crystal, space group, system, functional, result
Sn3NO4F3, "R3, no. 146", at a pressure of 10 GPa, HISS, calculated minimum direct energy gap 2.371 eV
CdZn3Mg2S2Se4, "P1, no. 1", -3% (100) biaxial strain, HSE06, calculated band gap 2.81 eV